DFT results

Calculations on Mg3S2Se [P-3m1] with LDA yield a volume of 17.8 Å³ per atom.